First-principles data

CuAu-ordered GaAs0.5P0.5, -4.5% biaxial strain in the (001) plane, other dimensions held
functional: PBEsol
mean distance to the nearest neighbour: 2.315 Å
shortest distance from As to its first shell of neighbours: 2.362 Å
longest distance from As to its first shell of neighbours: 2.362 Å